| Crystal | Space group | Functional | Remark | Energy of mixing from HfPtZn and HfPtCd in the Cmcm structure [meV/atom] |
|---|---|---|---|---|
| Hf₂Pt₂ZnCd | P1̄ | mBEEF | doubtful: it includes the strain energy of another functional's geometry | 7.576 |